First-principles data

GGA-PBEsol predicts that an atomically thin sheet of molybdenum ditelluride has a hole mass (harmonic mean over directions) of 0.692 m_e.